Simulation summary

With r²SCAN, we obtain for LaSc3Pt2 (space group Pmc21) a permittivity at 633 nm (ε1) of -3.5 and a permittivity at 633 nm (ε2) of 17.